Computed values

anatase TiO2 with 2 La for Ti and 2 F for O in 8 formula units, lowest arrangement found, stress-free, space group P-1, the ideal anatase cell's axes a ≤ b by r²SCAN+rVV10 (remark: not checked against measurements; the anatase cell is partly reconstructed) -> a-axis lattice constant 3.741 Å, b-axis length 3.779 Å, unit-cell edge length c 11.052 Å, formula unit volume Vfu 38.65 Å³, largest cell-angle deviation Δθ_max from 90° 8.1 degrees
wurtzite GaN co-doped with Mg on 2.08% of cation sites and O on 2.08% of anion sites, fully relaxed, single Ga47MgN47O SQS by r²SCAN+rVV10 (remark: not checked against measurements) -> a-axis lattice constant 3.180 Å, cell parameter c 5.176 Å
Hf0.5Zr0.5O2 in the polar orthorhombic Pca2_1 structure doped with Si at 3.12% of cation sites and containing uncompensated O vacancies at 1.56% of O sites, fully relaxed, single Zr16Hf15SiO63 SQS by PBEsol (remark: not checked against measurements) -> a-axis lattice constant 5.247 Å, b-axis lattice constant 5.024 Å, cell parameter c 5.062 Å
perovskite SrTiO3 with 7 Ca for Sr in 8 formula units, one quasi-random cell, stress-free, space group Pm, pseudocubic axes a ≤ b ≤ c by LDA (remark: not checked against measurements) -> a-axis lattice constant 3.771 Å, b-axis length 3.783 Å, unit-cell edge length c 3.785 Å, formula unit volume Vfu 53.99 Å³, average cation–anion–cation bond angle between linked octahedra 154.6 degrees, largest cell-angle deviation Δθ_max from 90° 0.9 degrees
Mg2Ir5AlB2 [#127] by r2SCAN -> cell parameter a 9.389 Å, cell parameter along the c axis 2.918 Å
Yb-doped rocksalt AlN with 4.17% of the cation sites substituted, fully relaxed, single Al46Yb2N48 SQS by LDA (remark: not checked against measurements) -> a-axis lattice constant 4.053 Å
layered hexagonal (held flat) AlN with Sc on 33.3% of the cation sites, with the dopants filling whole columns along c, stress-free, Al32Sc16N48 cell by PBEsol -> a-axis lattice constant 3.424 Å, cell parameter c 4.307 Å
In-doped wurtzite Al0.67Sc0.33N with In on 12.5% of cation sites, fully relaxed, single Al26Sc16In6N48 SQS by PBEsol (remark: not checked against measurements) -> a-axis lattice constant 3.313 Å, cell parameter c 5.089 Å
rock-salt GaN co-doped with 8.33 at.% Mg and 8.33 at.% Ti (cation basis), fully relaxed, single Ga40Mg4Ti4N48 SQS by LDA (remark: not checked against measurements) -> a-axis lattice constant 4.194 Å
ZB GaN containing 25% yttrium (cation basis), fully relaxed, single Ga36Y12N48 SQS by r2SCAN (remark: not checked against measurements) -> a-axis lattice constant 4.686 Å
superlattice of alternating rutile TiO2 and HfO2 layers in the (110) orientation, alternating 2 and 1 cation layers, zero stress, space group P-1, ideal rutile axes with a ≤ b by PBEsol (remark: not checked against measurements; the rutile cell can't hold a distortion that may lower it) -> a-axis lattice constant 4.699 Å, b-axis length 4.709 Å, unit-cell edge length c 3.055 Å, formula unit volume Vfu 33.78 Å³, largest cell-angle deviation Δθ_max from 90° 1.6 degrees
RbHg2 [Imma], axes a < b < c by r2SCAN -> cell parameter a 5.356 Å, cell length b 8.390 Å, cell parameter along the c axis 9.297 Å
AuSn2 [#61], lattice parameters a < b < c by r2SCAN -> cell parameter a 6.947 Å, cell length b 7.071 Å, cell parameter along the c axis 12.050 Å; vs experiment: a = 6.86 Å (oP24, on the paper's own axes)
alpha-Ti [P63/mmc] by r2SCAN (remark: the lattice has imaginary phonons at 295 K in one or more functionals) -> cell parameter a 2.936 Å, cell parameter along the c axis 4.638 Å; vs experiment: a = 2.95, c = 4.71 Å (hcp)
polar orthorhombic (Pca21) HfO2 with Ba on 3.12% of the cation sites and compensating vacancies on 1.56% of the O sites, (111) film at +1% biaxial strain, one quasi-random Hf31BaO63 cell by r²SCAN+rVV10 (remark: not checked against measurements) -> a-axis lattice constant 5.277 Å, b-axis lattice constant 5.040 Å, cell parameter c 5.084 Å
ZB Al0.67Sc0.33N containing 12.5% yttrium (cation basis), fully relaxed, single Al26Sc16Y6N48 SQS by r²SCAN+rVV10 (remark: not checked against measurements) -> a-axis lattice constant 4.637 Å